First-principles data

Crystal, Symmetry, Functional, Remark, Result
Sr2Sn(Se4)(OH)6·6H2O, P-1, r2SCAN with spin–orbit coupling, "The undoped crystal's own electrons and holes change the coefficient by 10 μV/K or more up to 10¹⁸ per cm³ at 600 K and up to 10¹⁹ at 900 K, and the second set's often at heavier doping and lower temperature too. Those values, of which some even have their sign reversed, hang on the gap, and on giving electrons and holes the same relaxation time. r2SCAN usually makes a gap too narrow. HSE06 gives these bands a gap of 1.45 eV", "undoped Seebeck coefficient (best conducting, 600 K) -686 μV/K; undoped Seebeck coefficient (best conducting, 900 K) -508 μV/K; undoped Seebeck coefficient (second, 600 K) -11 μV/K; undoped Seebeck coefficient (second, 900 K) 67 μV/K; undoped Seebeck coefficient (third, 600 K) 847 μV/K; undoped Seebeck coefficient (third, 900 K) 624 μV/K"
orthorhombic Sr2MgBiP, Cmc2_1, r2SCAN+rVV10 and r2SCAN, -, largest longitudinal e 0.56 C/m²; largest longitudinal d 12.6 pC/N; largest shear d 19.8 pC/N; size of hydrostatic d 3.6 pC/N; largest longitudinal g 82.3 mV m/N; largest thickness coupling k2 3.6 %